{"formula": "Sr2HfZrO6", "sg": "C2/m", "xc": "PBE", "density [g/cm³]": 6.378, "mean distance to the nearest neighbour [Å]": 2.185, "lattice constant a [Å]": 10.09, "lattice constant b [Å]": 5.852, "lattice constant c [Å]": 5.859, "β of the conventional cell [°]": 125.5}